r2SCAN+D3 predicts that cubic perovskite KNbO<sub>3</sub> has a lattice constant a of 3.986 Å. Measurements on it find a = 4.007 Å (perovskite, single lattice constant given, cubic cell implied).